Simulation summary

## CaMn2SbBi (space group P3m1), +0.8% uniaxial strain along [11-20]
DFT-PBEsol results
remark: doubtful
density of states within about 0.2 eV of the Fermi level: 0.316 states/eV per atom

## ordered InP0.5As0.5 (space group R3m), +1.2% equibiaxial strain in (0001)
GFN1-xTB (tight binding) results
energy relative to the unstrained cell: 2.397 meV/atom
mean in-plane stress, positive in tension: 1.169 GPa

## Fe4N (space group Pm-3m)
DFT-PBEsol results
elastic constant C44: 50.78 GPa
largest spin moment on one atom: 2.939 μB
experimental value: ordered moment = 2 μB (perovskite type, for Fe, Fe(f) site)

## WMoS3Te (space group P3m1)
PET-OMat-S+D3(BJ) (machine-learned potential) results
volume: 19.0 Å³ per atom

## NbW3Si4 (space group Pmm2)
DFT-PBEsol results
volume: 15.0 Å³ per atom

## Ge2BiInTe5 (space group R3m), pressurized to 3 GPa
rev-vdW-DF2 results
lattice constant a: 4.164 Å
lattice constant c: 51.28 Å
density: 7.161 g/cm³
mean distance to the nearest neighbour: 2.918 Å
mean distance from the In site to its 6 nearest neighbours: 2.994 Å

## ZnBi2O6 (space group P42/mnm)
SevenNet-l3i5 (machine-learned potential) results
formation energy: -0.92 eV per atom

## VMoSe2Te2, freestanding sheet
DFT-PBEsol results
density of states within about 0.2 eV of the Fermi level: 0.483 states/eV per atom

## ordered Ga0.5Al0.5Bi (space group P-4m2)
RPBE results
remark: without LO-TO splitting
highest zone-center phonon frequency: 271 cm⁻¹

## CdMnSeTe (space group R3m), ε_[0001] = +1%, uniaxial
DFT (LDA) results
remark: not the ground state
calculated band gap: 0.28 eV

## ordered AlSe0.75S0.25 (space group P3m1)
DFT (LDA) results
formation energy: -0.74 eV per atom

## ordered SnS0.8Se0.2 (space group Immm), -2% equibiaxial strain in (001)
DFT-PBE results
volume: 24.9 Å³ per atom